DFT results

With revPBE+D3, we obtain for zinc-blende ZnS (F$\bar{4}$3m, No. 216) a zone-center TO phonon frequency of 286 cm^-1. When ZnS (F-43m) is measured, the zone-centre TO phonon is 271 cm⁻¹ (zincblende, 300 K).

Calculations on t-sodium thioantimonate with PBE+D3 (remark: the highest polar mode's) yield a zone-center TO phonon frequency of 381 cm^-1.

With PBE0, we obtain for monoclinic gallium(II) telluride (remark: the highest polar mode's) a zone-center TO phonon frequency of 276 cm^-1.

Calculations on wurtzite zinc(II) oxide with revPBE (remark: the highest polar mode's) yield a zone-center TO phonon frequency of 352 cm^-1. When it is measured, the zone-centre TO phonon is 379 cm⁻¹ (wurtzite, A1, strain-free, Raman).

With revPBE+D3, we obtain for Cu3N (Pm-3m) (remark: the highest polar mode's) a zone-center TO phonon frequency of 687 cm^-1.

With DFT-LDA, we obtain for HgTe (F-43m) a zone-center TO phonon frequency of 116 cm^-1. Experimentally, it has a zone-centre TO phonon of 118 cm⁻¹ (zinc blende, 290 K, neutron scattering).

Calculations on magnesium aluminum oxide spinel with B3LYP (remark: the highest polar mode's) yield a zone-center TO phonon frequency of 659 cm^-1.

With PBE0, we obtain for rock-salt manganese monoxide a zone-center TO phonon frequency of 247 cm^-1. When it is measured, the zone-centre TO phonon is 262 cm⁻¹ (infrared reflectivity oscillator fit).

Calculations on cubic indium(III) arsenide (F$\bar{4}$3m, No. 216) with rVV10 yield a zone-center TO phonon frequency of 198 cm^-1. In the lab, it shows a zone-centre TO phonon of 220 cm⁻¹ (298 K, X-ray thermal diffuse scattering).

With PBE0, we obtain for rock-salt nickel monoxide a zone-center TO phonon frequency of 381 cm^-1. In experiments on it, the zone-centre TO phonon is 390 cm⁻¹ (rock-salt, far-IR reflectance).

With r2SCAN0, we obtain for portlandite (hydrated lime) (remark: the highest polar mode's) a zone-center TO phonon frequency of 3925 cm^-1.

Calculations on sulvanite Cu3VS4 (P-43m) with r2SCAN0 (remark: the highest polar mode's) yield a zone-center TO phonon frequency of 472 cm^-1.

Calculations on 1T-tin(IV) sulfide with HSE06 hybrid DFT (remark: the highest polar mode's) yield a zone-center TO phonon frequency of 355 cm^-1.

With optB88-vdW, we obtain for rock-salt SrO (Fm-3m) a zone-center TO phonon frequency of 213 cm^-1. As measured, it has a zone-centre TO phonon of 227 cm⁻¹.

Calculations on rock-salt sodium fluoride with DFT-LDA yield a zone-center TO phonon frequency of 276 cm^-1. Experiment gives NaF (Fm-3m) a zone-centre TO phonon of 245 cm⁻¹ (rock-salt, far-IR reflectance).

Calculations on B1 lithium chloride with B3LYP yield a zone-center TO phonon frequency of 134 cm^-1. As measured, it has a zone-centre TO phonon of 191 cm⁻¹ (table mostly at 300 K).